Simulation summary

Q: What does optB86b-vdW on r2SCAN geometries give for vacancy-mediated W diffusion in TiN in Fm3̄m (Ti sublattice, paired with V_Ti, rich limits at the elemental references or the onset of spontaneous vacancy formation, other compounds not considered) (remark: the same calculation in r2SCAN missed its lab check; diffusion in real samples may be far faster)?
A: The Ti-rich activation energy for diffusion via equilibrium vacancies is 6.73 eV and the N-rich activation energy for diffusion via equilibrium vacancies is 4.22 eV.